Simulation summary

optB88-vdW//rev-vdW-DF2 gives the decomposition of cyclo[C(CH3)(SiI)CHCHCHCH]* to (MeCp)* + SiI* over Sc/Si-terminated ScSi(010) (axis convention c < a < b) (remark: the same calculation in rev-vdW-DF2 missed its lab check; the path may rise further; the barrier may be far too high, as the path may not begin at the reactant's lowest pose; only an estimate, as no saddle converged; further bonds break past the saddle) an activation barrier from the adsorbed reactant of 0.81 eV.

r2SCAN meta-GGA gives Ar bound to the Ir vacancy in tetragonal IrO2 [#136] (Ar next to 6 O) a vibrational energy ħω of Ar in the fixed host (lowest of three modes) of 23 meV, a vibrational energy ħω of Ar in the fixed host (middle of three modes) of 35 meV and a vibrational energy ħω of Ar in the fixed host (highest of three modes) of 42 meV.

HSE06 on r2SCAN geometries predicts that silicon interstitial at the C-core 90-degree Shockley partial in cubic CSi [#216] (Burgers vector 1/6⟨112⟩, line along ⟨110⟩, glide plane (111), core structure: glide set, with the double-period reconstruction, one defect per 12.3 Å of line) (remark: not checked against measurements; an electronic state is unsure) has a most stable charge state (at the core, Fermi level at mid-gap) of 1 e, a most stable charge state (in the bulk, Fermi level at mid-gap) of 3 e, a transition level above the bulk valence band (+2/+1, at the core) of 0.99 eV, a transition level above the bulk valence band (+1/0, at the core) of 1.78 eV, a transition level above the bulk valence band (0/-1, at the core) of 2.04 eV and a transition level above the bulk valence band (+3/+2, in the bulk) of 1.75 eV.

TASK on r2SCAN geometries gives SiGe (F-43m) with 6.25% of the Ge atoms replaced by Mg (1.5×10²¹ cm⁻³) (ordered alloy, periodic array of neutral dopants, at the undoped r2SCAN lattice, no spin-orbit coupling) (remark: not checked against measurements; one dopant per cell can't show mixed charge states) a number of free holes per dopant of 2.

ωB97M-V/SMD//B3LYP-D4 predicts that SiF3-SiH3 + CH3CO3H + HF in water, oxidation at the Si-Si bond (cluster model of silicon) (3 further explicit waters, etchant at 1 mol/L, its parts already together, multistep oxidation) (remark: this method missed its lab check) has a gas-phase electronic part of the Gibbs energy barrier at 25 °C of 32.0 kJ/mol, a continuum solvation part of the Gibbs energy barrier at 25 °C of -37.2 kJ/mol, a zero-point part of the Gibbs energy barrier at 25 °C of 3.5 kJ/mol, a thermal enthalpy part of the Gibbs energy barrier at 25 °C of 0.6 kJ/mol and an entropic (-TΔS) part of the Gibbs energy barrier at 25 °C of 51.9 kJ/mol.

r2SCAN ΔSCF on r2SCAN+rVV10 geometries gives a C atom (in C2H6N; bonded to 3 H and N; one of 2 alike) of the adsorbed product of the step SiH(NMe2)3 → SiH(NMe2)2* + NMe2* on bare wurtzite ZnO(10-10) (coverage 0.75 per nm²) (remark: its lab check passed, but had no case like this; the product may have lower forms) a core-level C 1s binding energy (from the vacuum level of the adsorbate-free surface, calibrated to one measured line) of 290.14 eV.

LAK on r2SCAN geometries predicts that C2/m β-Ga2O3 with 4.17% Se-for-Ga substitution (1.6×10²¹ dopants per cm³) (periodic array of neutral dopants, site beside 4 O, at the undoped r2SCAN lattice, site symmetry m, no spin-orbit coupling) (remark: not checked against measurements; another form is close in energy, and other methods may prefer it) has a shift on doping of the lowest level into which the valence band edge splits (majority spin) of -0.169 eV, a spectral weight of the lowest level into which the valence band edge splits (majority spin) of 8 %, a shift on doping of the second-lowest level into which the valence band edge splits (majority spin) of -0.076 eV, a spectral weight of the second-lowest level into which the valence band edge splits (majority spin) of 9 %, a shift on doping of the third-lowest level into which the valence band edge splits (majority spin) of 0.026 eV and a spectral weight of the third-lowest level into which the valence band edge splits (majority spin) of 73 %.

LAK on r2SCAN geometries predicts that an O atom (bonded to 2 In and 1 Zn at 1.85 to 2.08 Å) in amorphous In-Zn mixed oxide with a molar In-to-Zn ratio of 1:1 (defect-free, quenched sample 5) (remark: such values missed their lab check; a learned potential made the glass) has a quadrupole coupling C_Q of ¹⁷O of 3.02 MHz.

HISS predicts that Zr replacing Mg in rock-salt MgO (net spin 0 μB at charge +2 and 1 μB at charge +1) (remark: the carrier changes its orbital on the way; such barriers missed their lab check, and real ones can be far lower) has a Marcus capture barrier (electron capture at charge +2) of 0.17 eV.

HSE06 hybrid DFT predicts that the Ti interstitial in α-Ge (at the measured lattice, charge +1, spin 3/2, about Td symmetry, nucleus: Ge with 4 Ge at 2.44 to 2.52 Å and 1 Ti at 2.88 Å, 2.88 Å from the atom with the most spin, mean of 6 alike) has a net spin on the atom (in its Voronoi cell) of 0.099 electrons, a net p spin on the atom (in its PAW sphere) of 0.037 electrons and a net d spin on the atom (in its PAW sphere) of 0.002 electrons.

RPBE//rev-vdW-DF2 predicts that the reaction SiCl4* → SiCl3* + Cl* on Si-terminated CoSi2(111) precovered with 2.7 Me-amd per nm² (1.49 nm² cell, Me-amd: N,N'-dimethylacetamidinate) (remark: the layer has a lower arrangement that the search missed; the barrier may be too low, as DFT didn't follow the whole path) has an activation barrier from the adsorbed reactant of 1.22 eV and an energy of the transition state relative to the gas-phase reactant of 1.06 eV.

r2SCAN+rVV10 gives the reaction O-Ti(NMe2)3* + H2O → O-Ti(NMe2)2(OH)* + HNMe2 (co-reactant's ligand exchange; following O-H* + Ti(NMe2)4 → O-Ti(NMe2)3* + HNMe2; the grafted Ti is bonded to two O of the surface) on hydroxylated m-ZrO2(-111) slab carrying 4.5 bridging OH groups per square nanometre (1.33 nm² cell) (remark: this method missed its lab check on barriers; a higher saddle may lie on the way; a lower path may exist; the barrier may be largely the molecule's release from another site) an activation barrier (from the adsorbed state) of 1.41 eV, a transition-state energy (relative to the separated reactants) of 0.21 eV and a reverse barrier (from the adsorbed products) of 0.70 eV.

r2SCAN meta-GGA predicts that an extra Ti atom in amorphous HfO2 (charge +4, mean over cells' lowest sites) (remark: a learned potential made the glass) has a Bader charge of Ti of 2.29 e and a net spin moment of 0.0 μB.

harmonic transition-state theory on optB88-vdW//rev-vdW-DF2 gives the reaction AlI3* → AlI2* + I* on Al/Sc-terminated Al3Sc(111) precovered with 7.7 Br per nm² (1.16 nm² cell) (remark: the same calculation in rev-vdW-DF2 missed its lab check on clean surfaces' barriers; may be too fast, as any rise to the separated fragments isn't counted) a log10 of the forward rate constant in s⁻¹ (200 °C) of -3.9, a log10 of the forward rate constant in s⁻¹ (300 °C) of -1.0, a log10 of the forward rate constant in s⁻¹ (400 °C) of 1.0 and a log10 of the reaction probability per collision from the gas (300 °C, if the layer doesn't block it) of -11.2.

non-spin-polarized r2SCAN+rVV10//rev-vdW-DF2 in VASP gives the reaction CH3CH2CH2* → CH3CH2CH* + H* on D023-ZrAl3(110) (remark: the same calculation in rev-vdW-DF2 missed its lab check; these minima needn't be the lowest) a forward barrier from the local minimum just before the transition state of 1.259 eV and a reverse barrier from the local minimum just after the transition state of 1.321 eV.

r2SCAN+rVV10 on r2SCAN geometries gives an Mo atom dissolved interstitially in amorphous CaMgSi2O6 (mean over cells' lowest sites) (remark: not checked against measurements; a learned potential made the glass) a transition level above valence band (+4/+3) of 0.93 eV, a transition level above valence band (+3/+1) of 2.93 eV and a transition level above valence band (+1/0) of 3.60 eV.

optB88-vdW//rev-vdW-DF2 predicts that adsorbed MoO2I2 on Mo(321) with preadsorbed Al at 5.4 atoms/nm² (1.11 nm² cell) (remark: the same calculation in rev-vdW-DF2 missed its lab check on clean surfaces; it may split as it lands; the clean surface was searched harder than the layer) has a change in adsorption energy from the clean surface (positive if weaker) of 1.00 eV.

RPBE predicts that PtAl2 [Fm-3m] (fluorite-type structure, in shear on (111) along [-1-12], other stresses relaxed) has a true shear stress (at 1.4% shear strain) of 0.46 GPa, a true shear stress (at 3.5% shear strain) of 1.08 GPa, a true shear stress (at 7% shear strain) of 1.85 GPa and a true shear stress (at 8.8% shear strain) of 2.08 GPa.

HSE06+D3(BJ)//r2SCAN+rVV10 gives a single W adatom on bare rutile TiO2(110) (unreacted with the surface) (remark: the same calculation in r2SCAN+rVV10 missed its lab check; rests on an intact structure that is metastable against reacting with the surface; the program warned about an electronic state; depends on the slab's thickness) a binding energy against the free atom (positive if bound) of 3.29 eV.

r2SCAN + T-matrix and Boltzmann transport predicts that Fe replacing Hf in baddeleyite-type HfO2 (charge -2, 4 unpaired electrons, no free-carrier scattering, 1e20 defects/cm³) (remark: this method missed its lab check on dopants that give free carriers; the defect's scattering is probably a little low; leaves out scattering by the defect's spin or reorientation; the host's anharmonic force constants fit less well than usual) has a mean phonon-defect scattering rate (1.5 THz) of 4.1 ns⁻¹, a mean phonon-defect scattering rate (2 THz) of 14 ns⁻¹, a mean phonon-defect scattering rate (3 THz) of 47 ns⁻¹, a mean phonon-defect scattering rate (4 THz) of 58 ns⁻¹, a mean phonon-defect scattering rate (6 THz) of 54 ns⁻¹ and a mean phonon-defect scattering rate (8 THz) of 89 ns⁻¹.

r2SCAN+rVV10 predicts that one CO molecule in amorphous TiSi2O6 (at one cell's bottleneck, in a ring of 2 Ti, 4 Si and 6 O atoms, centred 1.91 Å from the nearest atom of the undisturbed glass, closest contact O to O 2.55 Å) (remark: not checked against measurements; a learned potential made the glass; counted from a lower form of the glass) has a barrier to diffusion (highest point of the easiest path through the glass, relative to the lowest site) of 1.25 eV.

CCSD(T)//ωB97X-D3(BJ) predicts that the bimolecular gas-phase abstraction step GeH3 + SiBr4 → GeH3Br + SiBr3 has a reaction enthalpy at 298 K of 21.5 kJ/mol.

optB88-vdW//rev-vdW-DF2 predicts that HfH(cyclo[CCHCHCHCH])Cp adsorbed on Hf/N-terminated HfN(100) (remark: the same calculation in rev-vdW-DF2 missed its lab check) has a formation energy (against Hf(s), CH4(g) and H2(g)) of 7.37 eV.

rev-vdW-DF2 with spin-orbit coupling predicts that a bilayer of ZrSSe (Se-Zr-S from the bottom) on HfSe2 in AbC AcB stacking (sites lettered from the bottom, anions in capitals, strained to a common lattice) (remark: not checked against measurements; rough, as the gap is nearly or fully closed) has a valence band maximum relative to the vacuum above (at Γ) of -5.378 eV, a share of the valence band maximum on layer 1 from the bottom of 99 %, a share of the valence band maximum on layer 2 from the bottom of 1 %, a conduction band minimum relative to the vacuum above (at M) of -5.322 eV, a share of the conduction band minimum on layer 1 from the bottom of 1 % and a share of the conduction band minimum on layer 2 from the bottom of 99 %.